compound, symmetry, case, functional, remark, result
Ge2CO2, I-4m2, -, r2SCAN+D3(BJ), -, harmonic mean of the directional hole effective masses 0.640 mₑ
InSc4N5, "I4/m, #87", -, AM05, -, harmonic mean of the directional hole effective masses 0.439 mₑ
Ca12N4As3P, "Pm, #6", -, GGA-PBE, -, harmonic mean of the directional hole effective masses 0.298 mₑ; Ca3NAs–Ca3NP mixing energy (Pnma endmembers as reference) 1.920 meV atom⁻¹
TiZr2HfO8, "C222, #21", -, r²SCAN, doubtful, harmonic mean of the directional hole effective masses 2.862 mₑ
PbTiSrBaO6, "Pmm2, #25", -, r²SCAN, doubtful, harmonic mean of the directional hole effective masses 1.243 mₑ
Ga2InAlP3As, "Pm, #6", -, revPBE+D3(BJ), -, harmonic mean of the directional hole effective masses 0.205 mₑ
Cu2InAlO4, P-3m1, -, GGA-PBEsol, doubtful, harmonic mean of the directional hole effective masses 3.278 mₑ
Al3NP2, "Pm, #6", -, TPSS, doubtful, harmonic mean of the directional hole effective masses 0.414 mₑ
Li4RbCsI6, "C2/m, #12", -, r²SCAN, -, harmonic mean of the directional hole effective masses 0.791 mₑ
BiSbSeTe2, "Pm, #6", "atomically thin sheet, 1 layer thick", r2SCAN+D3(BJ), -, harmonic mean of the directional hole effective masses 0.460 mₑ
SnRbCsBr2I4, "Cm, #8", -, GGA-PBE, doubtful, harmonic mean of the directional hole effective masses 1.432 mₑ
In2TeSe, R3m, -, r2SCAN+D3(BJ), -, harmonic mean of the directional hole effective masses 0.193 mₑ
SnSi2GeO8, "P2, #3", -, GGA-PBEsol, -, harmonic mean of the directional hole effective masses 1.786 mₑ; GH 131.1 GPa; Hill-averaged Young's modulus 335.4 GPa; highest zone-center phonon frequency of the computed cell 837.5 cm-1; SnGe3O8–SnSi3O8 mixing energy (P2 endmembers as reference) 11.92 meV atom⁻¹; VRH Poisson's ratio 0.279
Li3In2CoO6, C2/m, -, r²SCAN, doubtful, harmonic mean of the directional hole effective masses 5.090 mₑ
Janus SnSSe, -, "atomically thin sheet, 1 layer thick", r²SCAN, -, harmonic mean of the directional hole effective masses 0.376 mₑ
ZnInGaTe4, I-4, -, GGA-PBE, -, harmonic mean of the directional hole effective masses 0.210 mₑ
yttrium tantalate, "P2_1, #4", -, LDA, -, harmonic mean of the directional hole effective masses 1.873 mₑ
magnesium germanium nitride, "R3m, #160", -, r2SCAN+D3(BJ), doubtful, harmonic mean of the directional hole effective masses 0.580 mₑ
InGaSe2, P63mc, -, PBE+D3(BJ), -, harmonic mean of the directional hole effective masses 0.136 mₑ; GH 16.27 GPa; Hill-averaged Young's modulus 41.06 GPa; elastic modulus C11 74.45 GPa; elastic modulus C12 22.09 GPa
B3P2N, "Cmc2_1, #36", -, LDA, -, harmonic mean of the directional hole effective masses 0.561 mₑ
Al3ScYN5, "Cm, #8", -, LDA, -, harmonic mean of the directional hole effective masses 0.584 mₑ
Sb2SeSI2, "Pmc2_1, #26", -, r2SCAN+rVV10, doubtful, harmonic mean of the directional hole effective masses 0.811 mₑ
PbGeSi4N8, "Pm, #6", -, GFN1-xTB (tight binding), doubtful, harmonic mean of the directional hole effective masses 3.100 mₑ
Rb2Pt3S4, Fmmm, -, RPBE, doubtful, harmonic mean of the directional hole effective masses 1.610 mₑ